{"formula": "HgTeSe2", "sg": "C2/m", "case": "neutral Te vacancy", "xc": "r2SCAN+rVV10", "change of the net moment by a vacancy [μB]": 0.00}